{"formula": "Zr2AuAg(1 1 0) surface", "sg": "P4mm, no. 99", "case": "9.8 Å thick layer", "xc": "BEEF-vdW", "work function [eV]": 4.31}
{"formula": "Ca2GeS4", "sg": "Fddd", "case": "(001) surface, 3.8 Å film", "xc": "DFT-PBEsol", "theoretical smallest direct gap [eV]": 2.246}
{"formula": "Ti2ZrMoC4", "sg": "R3m, no. 160", "xc": "DFT (r2SCAN)", "lattice constant a [Å]": 3.131, "lattice constant c [Å]": 30.70}
{"formula": "Pd4Te5S3", "sg": "P3m1, no. 156", "case": "neutral missing palladium atom (v(Pd)) (site 4 of 4), supercell size: 36 atoms", "xc": "r2SCAN+rVV10", "density of states within about 0.4 eV of the Fermi level [states/eV per atom]": 0.459}
{"formula": "AgIn2PSe2", "sg": "I-4m2", "xc": "r2SCAN+SOC", "theoretical smallest direct gap [eV]": 0.295}
{"formula": "LaFAt2", "sg": "R3m, no. 160", "case": "chlorine replacing astatine (Cl(At)) (site 1 of 2), site fraction 1/14", "xc": "rVV10", "substitution energy [eV]": -1.41}
{"formula": "TaNb2WP4", "sg": "Pmm2", "case": "neutral Ta-on-Nb antisite (site 1 of 2), 32-atom cell", "xc": "DFT (r2SCAN)", "density of states within about 0.4 eV of the Fermi level [states/eV per atom]": 0.312}
{"formula": "HfTeSe4", "sg": "C2/m, no. 12", "case": "neutral missing tellurium atom (v(Te)), supercell size: 36 atoms", "xc": "r2SCAN+D3(BJ)", "remark": "doubtful: the cell, or its vacuum, may be too small for this result", "mean outward shift of the defect site's first shell of neighbours [Å]": 0.066, "largest shift of a host atom [Å]": 1.025}
{"formula": "MgPd4Sb", "sg": "C2/m, no. 12", "case": "neutral palladium antisite on the magnesium site (Pd(Mg)), supercell size: 36 atoms", "xc": "DFT-PBEsol", "mean outward shift of the defect site's first shell of neighbours [Å]": -0.003, "largest shift of a host atom [Å]": 0.102}
{"formula": "Ca2Pd3AuAs4", "sg": "P-4m2, no. 115", "case": "neutral missing arsenic atom (v(As)) (site 3 of 3), supercell size: 40 atoms", "xc": "DFT-PBEsol", "remark": "doubtful: it relaxed to a cell whose proportions differ from the given one's by over 8%", "density of states within about 0.4 eV of the Fermi level [states/eV per atom]": 0.431}
{"formula": "AuGaTe2", "sg": "I-42d, no. 122", "case": "zinc replacing gallium (Zn(Ga)), site fraction 1/8", "xc": "hybrid DFT (HSE06)", "theoretical widest gap near the Fermi level [eV]": 0.282, "theoretical gap between filled and empty levels [eV]": 0.000}
{"formula": "Hf2Zr2NbS10", "sg": "P3m1, no. 156", "xc": "r2SCAN+rVV10", "density of states within about 0.4 eV of the Fermi level [states/eV per atom]": 0.203}
{"formula": "AlGaB4", "sg": "Immm", "xc": "DFT-PBEsol", "density of states within about 0.4 eV of the Fermi level [states/eV per atom]": 0.133, "energy of mixing from AlB2 and GaB2 in the P6/mmm structure [meV/atom]": 12.40}
{"formula": "CaHf4Zn5(1 1 0) surface", "sg": "P4/mmm, no. 123", "case": "4.7 Å thick layer", "xc": "DFT (r2SCAN)", "work function [eV]": 3.84}
{"formula": "FeRh2Al3", "sg": "P4/mmm", "case": "(110) surface, 8.3 Å film", "xc": "HISS", "theoretical band gap [eV]": 0.00}
{"formula": "ScNi2Cu4", "sg": "I4/mmm, no. 139", "xc": "PET-OMat-S (machine-learned potential)", "bulk modulus [GPa]": 138}
{"formula": "RuCoCu2Al6(11-20) surface", "sg": "P3m1, no. 156", "case": "8.2 Å thick layer", "xc": "WC", "density of states within about 0.2 eV of the Fermi level [states/eV per atom]": 0.479}
{"formula": "NaCl-type YbP", "case": "neutral hydrogen interstitial (H(i)), P-rich case, periodic cell with 32 atoms", "xc": "PET-OMat-S (machine-learned potential)", "formation energy [eV]": 0.57}
{"formula": "In3AlN4", "sg": "Pmm2, no. 25", "case": "neutral missing aluminum atom (v(Al)), 32-atom host supercell, chemical potentials taken from the elemental phases", "xc": "hybrid DFT (HSE06)", "remark": "doubtful: it includes the strain energy of another functional's geometry", "formation energy [eV]": 9.26}
{"formula": "KCNS", "case": "thin (010)-oriented layer, slab thickness of about 13 Å", "xc": "DFT-PBEsol", "ionization energy [eV]": 5.96}
{"formula": "Cs2NaNbOF5", "sg": "I4mm, no. 107", "case": "neutral missing fluorine atom (v(F)) (next to 1 Na and 1 Nb), supercell size: 30 atoms", "xc": "DFT (r2SCAN)", "mean outward shift of the defect site's first shell of neighbours [Å]": 0.268, "largest shift of a host atom [Å]": 0.292}
{"formula": "YIrBi", "sg": "P31m, no. 157", "case": "neutral missing bismuth atom (v(Bi)), supercell size: 27 atoms", "xc": "r2SCAN+D3(BJ)", "density of states within about 0.4 eV of the Fermi level [states/eV per atom]": 0.432}
{"formula": "WMoS3Se", "sg": "P-3m1, no. 164", "case": "bromine replacing sulfur (Br(S)) (site 2 of 3), site fraction 1/18", "xc": "TASK", "remark": "doubtful: the moment doesn't fit the electron count, so bands are partly filled on this k-mesh", "net spin moment of the cell [μB]": 0.635, "largest spin moment on one atom [μB]": 0.163}
{"formula": "Ge4SiC", "sg": "I-4m2, no. 119", "case": "neutral silicon self-interstitial (Si(i)), supercell size: 30 atoms", "xc": "DFT (r2SCAN)", "density of states within about 0.4 eV of the Fermi level [states/eV per atom]": 0.043}